Within HISS, an O vacancy with added NH near the a-Al2O3/a-InGaZnO4 interface (6.4 Å into the amorphous InGaZnO4 from interface 1) (remark: one site in one model; a metastable level in HSE06; the glass itself may hold the carrier; the passivant doesn't stay bonded at the defect; includes a wider rearrangement of the stack; an unsure charge correction; its depth differs with its charge; the same calculation in HSE06 missed its lab check) is found to have an Et − Ev (+3/+2), a-InGaZnO4 of 2.75 eV and an Et − Ev (+2/+1), a-InGaZnO4 of 3.35 eV.
an O vacancy with 2 N replacing 2 neighboring O near the a-SiO2/a-InGaZnO4 interface (model 2) (6.6 Å into the amorphous InGaZnO4 from interface 1) was studied in TASK (remark: one site in one model; a metastable level in HSE06; the glass itself may hold the carrier; involves a charge at which two N have bonded as N2 or its anion; includes a wider rearrangement of the stack; an unsure charge correction; the same calculation in HSE06 missed its lab check), where its Et − Ev (+4/+3), a-InGaZnO4 equals 1.85 eV.
missing O atom with H added, near the boundary of amorphous HfO2 on amorphous InGaZnO4 (6.3 Å into the amorphous InGaZnO4 from interface 1) was studied in HSE (remark: one site in one model; one charge is only metastable; the glass itself may hold the carrier; the passivant doesn't stay bonded at the defect; includes a wider rearrangement of the stack; its depth differs with its charge; this method missed its lab check), where its Et − Ev (+3/+2), a-InGaZnO4 equals 3.04 eV.